{"formula": "SnNi₂Sb", "sg": "No. 187", "case": "biaxially strained by -1.2% in the (0001) plane", "xc": "vdW-DF3-opt2", "density of states within about 0.2 eV of the Fermi level [states/eV per atom]": 0.488, "mean Fermi velocity [10⁵ m/s]": 6.481, "energy relative to the unstrained cell [meV/atom]": 2.570, "mean in-plane stress, positive in tension [GPa]": -2.120}
{"formula": "L12 Pt₃Ni", "xc": "WC", "remark": "doubtful", "net moment [μB/atom]": 0.31}
{"formula": "BaMgC2O6", "sg": "R-3", "xc": "r2SCAN meta-GGA", "remark": "without LO-TO splitting", "top optical phonon [cm-1]": 1456}
{"formula": "AgTeF₆", "sg": "No. 225", "xc": "PBEsol+D3", "remark": "doubtful: it includes the strain energy of another functional's geometry", "energy of formation [eV/atom]": -1.76}
{"formula": "BeBaSbH", "sg": "No. 156", "xc": "DFT (PBEsol)", "mean electron mass [m_e]": 0.96}
{"formula": "NO₂", "sg": "No. 204", "case": "pressurized to 4 GPa", "xc": "HSE06+D3", "remark": "doubtful: two programs disagree under rVV10", "change in volume [%]": -18.75}
{"formula": "AuCuAg", "sg": "P3m1", "xc": "MACE-MPA-0 (machine-learned potential)", "lowest optical phonon at the zone centre (negative if imaginary) [cm⁻¹]": 42.39}
{"formula": "CoAuBi3", "sg": "P21/m", "xc": "r2SCAN meta-GGA", "remark": "without LO-TO splitting", "top optical phonon [cm-1]": 232}